Formula	Symmetry	Case	Functional	Remark	Result
Cr(C6H6)⁺(g) → Cr(g) + C6H6⁺(g)	-	-	ωB97M-V//ωB97X-D3(BJ)	not checked against measurements; unsure, as CCSD(T) disagrees	0 K dissociation energy 4.12 eV
[La(C3H3O4)(H2O)8]²⁺(aq)	-	tricapped trigonal prismatic, singlet, ligand bound by 1 carboxyl O, protonated at carboxyl O; ligand, in any protonation state: malonate	ωB97M-V/SMD//B3LYP-D4 with no outer waters	-	ε_HOMO -10.461 eV; ε_LUMO (orbital may be diffuse) 0.287 eV; solvation energy from a continuum solvent model -918.6 kJ mol⁻¹; dipole moment (origin at the center of mass) 17.06 D
hydroxylated anatase TiO2(001) surface (4.7 terminal OH/nm²)	-	C atom (in C9H24N3Ti; bonded to 2 H, N and C; one of 3 alike) of the adsorbed product of the step O-H* + Ti(NEtMe)4 → O-Ti(NEtMe)3* + HNEtMe, at a coverage of 0.78/nm²	r²SCAN+rVV10	the real surface's full reconstruction is left out; the product may have lower forms	bond length d(C-H) 1.10 angstrom; bond length d(C-N) 1.46 angstrom; length of the C–C bond 1.52 angstrom; height above the topmost non-hydrogen atom of the adsorbate-free surface 2.9 angstrom
Mo	Im-3m	substitutional Cu-Cl pair (both on Mo sites), 108-site supercell, 2.98 Å apart on lattice sites 2.73 Å apart, no shared host neighbours	r2SCAN	-	change in total relaxation volume on association of the two defects 0.3 Å3; largest shift in position of any host atom 0.08 angstrom; Bader charge on Cu -0.37 e; nearest Cu–Mo separation 2.73 angstrom; Cu off-site displacement 0.02 angstrom; Bader charge on Cl -0.78 e